DFT results

When a Ni substitutional on Hf in monoclinic hafnium dioxide (space group P21/c) (charge +1, spin 1/2, about C1 symmetry, nucleus: Ni with 6 O at 1.84 to 2.06 Å, part of the defect, 1.95 Å from the atom with the most spin) is calculated with hybrid DFT (HSE06) (remark: transition-metal guests' couplings missed their lab check; a lower, rearranged state exists; the ground state is unsure; much of the isotropic part may be the PAW potential's error; the orbital term is left out, and may be large), the principal ⁶¹Ni hyperfine value (smallest in size) is 14.8 MHz, the principal ⁶¹Ni hyperfine value (middle in size) is 17.9 MHz, the principal ⁶¹Ni hyperfine value (largest in size) is 18.6 MHz and the core-polarization part of the isotropic ⁶¹Ni hyperfine coupling is -4.46 MHz.